Sn4SrSe8 in R-3m
functional: r2SCAN+rVV10
mean atomic volume: 30 Å³/atom

Mn3O4F2 in P21/c
functional: r2SCAN+U
energy above hull (E_hull): 31 meV per atom
calculated density: 4.68 g/cc

CuLaSb in P-6m2
functional: r2SCAN meta-GGA
5d-projected electron count per La site in the occupied bands: 2.2
occupied La 5d band center relative to the Fermi level: -2.18 eV
4f-projected electron count per La site in the occupied bands: 0.1
occupied La 4f band center relative to the Fermi level: -2.10 eV
3d-projected electron count per Cu site in the occupied bands: 9.7
occupied Cu 3d band center relative to the Fermi level: -3.36 eV

Zn13Ir in C2/m
functional: r2SCAN meta-GGA
smallest zinc–zinc separation d_min: 2.48 Å
shortest Ir–Zn distance: 2.54 Å

NbSiP in I4/mmm
functional: r2SCAN meta-GGA
mean atomic volume: 16 Å³/atom

In2Ir4SrGe4 in I-42m
functional: r2SCAN meta-GGA
calculated lowest direct energy gap with spin–orbit effects: 0.62 eV

BiNdNa2S4 in P2/m
functional: HSE06 hybrid DFT
remark: 4f levels left out
calculated lowest direct bandgap: 2.85 eV

Hf2Ru5B2As in P4/mbm
functional: r2SCAN meta-GGA
EFG tensor eigenvalue Vzz for Hf: 13.2 ×10²¹ V/m²
EFG asymmetry parameter η at the Hf site: 0.65
magnitude of e²qQ/h at the Hf site: 1076 MHz
position of the highest-frequency peak in the hafnium NQR spectrum: 220 MHz
EFG tensor eigenvalue Vzz for B: -0.17 ×10²¹ V/m²
EFG asymmetry parameter η at the B site: 0.39

Sc2PdB6 in Pbam
functional: r2SCAN meta-GGA
reflectivity (450 nm): 43 %
reflectivity (550 nm): 47 %
reflectivity (633 nm): 44 %
reflectivity (650 nm): 43 %

Nb8KO14 in Pbam
functional: HSE06 hybrid DFT
calculated lowest direct bandgap: 0.35 eV

CuPtFe2 in Pmmn
functional: r2SCAN meta-GGA
electronic density of states at the Fermi level N(EF): 0.50 per eV per atom

InLaO3 in R-3c
functional: r2SCAN meta-GGA
mean atoms-in-molecules (AIM) basin volume for La: 18.9 Å³
mean atoms-in-molecules (AIM) basin volume for In: 11.0 Å³
mean atoms-in-molecules (AIM) basin volume for O: 13.5 Å³

Rh2Ni6Fe in C2/m
functional: r2SCAN meta-GGA
3d-projected electron count per Fe site in the occupied bands: 6.5
occupied Fe 3d band center relative to the Fermi level: -3.47 eV
3d-projected electron count per Ni site in the occupied bands: 8.8
occupied Ni 3d band center relative to the Fermi level: -2.23 eV
4d-projected electron count per Rh site in the occupied bands: 8.4
occupied Rh 4d band center relative to the Fermi level: -3.00 eV

Al4IrEuSi2 in P4/mmm
functional: r2SCAN meta-GGA
calculated VBM–CBM gap: 0.0 eV

Pd14NiSb in Amm2
functional: r2SCAN meta-GGA
5p-projected electron count per Sb site in the occupied bands: 3.1
occupied Sb 5p band center relative to the Fermi level: -5.08 eV

Ga5In2Ag4 in Immm
functional: r2SCAN meta-GGA
mean atomic volume: 19 Å³/atom